We ran PBEsol+DMFT on BiCo2F9 (space group #150) (remark: not the ground state) and found that its largest persistent d-electron local moment in the paramagnet is 3.815 μ_B and its largest instantaneous d-electron local moment is 3.837 μ_B.
When Zr4NbN4 (100) (space group #87) (thickness t = 3.5 Å) is calculated with PBEsol+DMFT, the largest persistent d-electron local moment in the paramagnet is 1.067 μ_B and the largest instantaneous d-electron local moment is 1.977 μ_B.
When TaNbCo5Ni (space group #123) is calculated with PBEsol+DMFT, the largest persistent d-electron local moment in the paramagnet is 0.234 μ_B and the largest instantaneous d-electron local moment is 1.727 μ_B.
When Cu3AlS4 (space group #121) is calculated with PBEsol+DMFT, the largest persistent d-electron local moment in the paramagnet is 0.038 μ_B and the largest instantaneous d-electron local moment is 0.486 μ_B.
When LiFeHfTiO6 (space group R3) is calculated with PBEsol+DMFT, the largest persistent d-electron local moment in the paramagnet is 4.679 μ_B and the largest instantaneous d-electron local moment is 4.711 μ_B.
When tetragonal antiperovskite Cr3NAs (100) (thickness t = 10.5 Å) is calculated with PBEsol+DMFT, the largest persistent d-electron local moment in the paramagnet is 3.915 μ_B and the largest instantaneous d-electron local moment is 4.076 μ_B.
When Sr3Pd6Sn3AsP2 (space group #42) is calculated with PBEsol+DMFT, the largest persistent d-electron local moment in the paramagnet is 0.021 μ_B, the largest instantaneous d-electron local moment is 0.680 μ_B and the QP mass enhancement is 1.012.
We ran PBEsol+DMFT on Zn substituting for Ni (site 1 of 5) in Fe5Pt4Ni7 (space group Pmmm) (14.3% Zn) and found that its largest persistent d-electron local moment in the paramagnet is 2.641 μ_B and its largest instantaneous d-electron local moment is 2.832 μ_B.
When the Ga_Pt defect in Cu3Au-type PtNi3 (1/8 substitution) is calculated with PBEsol+DMFT, the largest persistent d-electron local moment in the paramagnet is 0.312 μ_B and the largest instantaneous d-electron local moment is 1.056 μ_B.
We ran PBEsol+DMFT on the neutral Mo_V defect (site 1 of 2) in V2TiMoS8 (space group #25) (24 atoms per supercell) and found that its largest persistent d-electron local moment in the paramagnet is 0.602 μ_B and its largest instantaneous d-electron local moment is 1.839 μ_B.
We ran PBEsol+DMFT on DyCo2Si2 (100) (space group #139) (thickness t = 3.8 Å) and found that its largest persistent d-electron local moment in the paramagnet is 0.276 μ_B, its largest instantaneous d-electron local moment is 1.404 μ_B and its QP mass enhancement is 1.347.
We ran PBEsol+DMFT on the Ga_In defect (site 2 of 2) in Ni15In4Sn (space group #123) (25% Ga doping) and found that its largest persistent d-electron local moment in the paramagnet is 0.231 μ_B and its largest instantaneous d-electron local moment is 1.029 μ_B.